* the reaction N2H4* → 2 NH2* on Ru(10-15) precovered with 1.8 (EtCp) per nm², 1.69 nm² cell: optB88-vdW//rev-vdW-DF2 (remark: the same calculation in rev-vdW-DF2 missed its lab check on clean surfaces' barriers) reaction barrier measured from the adsorbed reactant 0.23 eV, E_a,rev (from separately adsorbed products) 2.84 eV
* Al(CH3)3* dissociation to Al(CH3)2* and CH3* on the Al-terminated RuAl(100) surface at a precoverage of 5.6 Cl nm⁻², A = 1.07 nm²: RPBE//rev-vdW-DF2 (remark: the search may have missed a lower arrangement of the layer) reaction barrier measured from the adsorbed reactant 0.49 eV, E_a,rev (from separately adsorbed products) 0.88 eV, transition-state energy referenced to the vapour-phase reactant 0.42 eV, transition-state energy relative to that on the clean surface, both referenced to the gas phase 0.12 eV
* the reaction BH2N(C(CH3)(NCH3))(CH3)* → Me-amd* + BH2* on Rh(111), Me-amd: N,N'-dimethylacetamidinate: optB88-vdW//rev-vdW-DF2 (remark: the same calculation in rev-vdW-DF2 missed its lab check; a lower, chelated state may have been missed) reaction barrier measured from the adsorbed reactant 0.74 eV
* cyclo[C(CH2)CCCHCH(O)]* + * → cyclo[C(CH)CCCHCH(O)]* + H* over Ir(100): r²SCAN+rVV10//rev-vdW-DF2 (remark: the same calculation in rev-vdW-DF2 missed its lab check) reaction barrier measured from the adsorbed reactant 0.82 eV
* reaction MoH2(cyclo[CCHCHCHCH])(Cp)* → MoH2(Cp)* + cyclo[CCHCHCHCH]* on Mo/N-terminated β-Mo2N(001): rev-vdW-DF2 (remark: this method missed its lab check; an adsorbate's ring lies on the surface, and has nearly left its metal) reaction barrier measured from the adsorbed reactant 0.21 eV
* SiHCl3* → SiHCl2* + Cl* on Co/Si-terminated CoSi(100) with 1.3 iPr-amd per nm², 1.56 nm² cell, iPr-amd: N,N'-diisopropylacetamidinate: RPBE//rev-vdW-DF2 (remark: the saddle is mainly another motion than the bond's breaking; the reactant is unbound in this method, so this means little) reaction barrier measured from the adsorbed reactant 0.28 eV
* H2(a) → 2 H(a) over Mo(321) predosed with Cl to 7.2 atoms/nm², A = 1.11 nm²: r²SCAN+rVV10//rev-vdW-DF2 (remark: the same calculation in rev-vdW-DF2 missed its lab check on clean surfaces' barriers) reaction barrier measured from the adsorbed reactant 0.05 eV, E_a,rev (from separately adsorbed products) 1.16 eV, transition-state energy referenced to the vapour-phase reactant -0.29 eV, transition-state energy relative to that on the clean surface, both referenced to the gas phase 0.27 eV
* dissociation of adsorbed CH3Cl into adsorbed CH3 and Cl on Cu(111): RPBE//rev-vdW-DF2 (remark: the reactant is unbound in this method, so this means little) reaction barrier measured from the adsorbed reactant 0.85 eV
* reaction Cu(hfac)(cod)* → Cu(CF3C(O)CC(CF3)O)(cod)* + H* on Al-terminated θ-CuAl2(001) precovered with 3.8 C2H5 per nm², 1.83 nm² cell, cod: 1,5-cyclooctadiene, hfac: hexafluoroacetylacetonate: RPBE//rev-vdW-DF2 (remark: the layer rearranges into a higher form than its reference, and a lower one may exist; an adsorbed state may be short-lived; it may split as it lands; the surface itself rearranges; the reactant is unbound in this method, so this means little) reaction barrier measured from the adsorbed reactant 2.59 eV
* reaction Cu(dmap)* → Cu* + dmap* on Al/Cu-terminated η2-CuAl(001) (axes b < c < a), dmap: 1-dimethylamino-2-propoxide: RPBE//rev-vdW-DF2 (remark: the surface itself rearranges; DFT didn't follow the whole path) reaction barrier measured from the adsorbed reactant 0.64 eV
* reaction Zr(CH3CH(CH2)CH3)Cp2Cl* → Zr(CH3C(CH2)CH3)Cp2Cl* + H* on Al-terminated D023-ZrAl3(110): RPBE//rev-vdW-DF2 reaction barrier measured from the adsorbed reactant 1.23 eV
* elementary step C2H4_ad → 2 CH2_ad on Al-terminated NiAl(100): rev-vdW-DF2 (remark: this method missed its lab check) reaction barrier measured from the adsorbed reactant 1.61 eV, transition-state energy referenced to the vapour-phase reactant -0.19 eV
* bond scission in SiF2N(CH3)2* to give N(CH3)2* and SiF2* on NiSi(010) with a mixed Ni–Si termination (axis convention b < a < c): rev-vdW-DF2 (remark: this method missed its lab check) reaction barrier measured from the adsorbed reactant 0.65 eV
* reaction Co(acac)* → Co(CH3C(O)CC(CH3)O)* + H* on Co/Si-terminated CoSi2(110), acac: acetylacetonate: RPBE//rev-vdW-DF2 (remark: the surface itself rearranges; DFT didn't follow the whole path) reaction barrier measured from the adsorbed reactant 0.53 eV
* surface reaction TaNI3(a) → TaNI2(a) + I(a) on the N termination of ε-TaN(10-11): RPBE//rev-vdW-DF2 (remark: the saddle has no imaginary mode on a rigid slab; the top lies below the separated reactants or products) reaction barrier measured from the adsorbed reactant -0.01 eV
* reaction Ti(CH3)2Cp2* → Ti(cyclo[CCHCHCHCH])(CH3)2(Cp)* + H* on Si-terminated C54-TiSi2(111) precovered with 2.8 (Cp) per nm², A = 1.82 nm²: optB88-vdW//rev-vdW-DF2 (remark: the same calculation in rev-vdW-DF2 missed its lab check on clean surfaces' barriers; the surface itself rearranges) reaction barrier measured from the adsorbed reactant 1.61 eV, transition-state energy referenced to the vapour-phase reactant 0.66 eV, transition-state energy relative to that on the clean surface, both referenced to the gas phase 0.32 eV
* SiH3CH3* dissociation to CH3* and SiH3* on the Si-terminated TaSi2(10-12) surface at a precoverage of 7.9 Br nm⁻², A = 1.53 nm²: RPBE//rev-vdW-DF2 (remark: the surface itself rearranges; an adsorbed state may be short-lived; the layer has a lower arrangement that the search missed; the layer rearranges into a higher form than its reference, and a lower one may exist; may include a further rebuilding of the surface; the reactant is unbound in this method, so this means little) reaction barrier measured from the adsorbed reactant 4.92 eV
* dissociation of adsorbed Al(CH3)3 into adsorbed Al(CH3)2 and CH3 on the Al/Co-terminated CoAl(110) surface bearing 3.3 CH2CHCH2 per nm², A = 0.91 nm²: r²SCAN+rVV10//rev-vdW-DF2 (remark: the same calculation in rev-vdW-DF2 missed its lab check on clean surfaces' barriers; only an estimate, as no saddle converged; the slab's lower magnetic state isn't used; DFT didn't follow the whole path) reaction barrier measured from the adsorbed reactant 0.54 eV, E_a,rev (from separately adsorbed products) 1.54 eV, transition-state energy referenced to the vapour-phase reactant -0.72 eV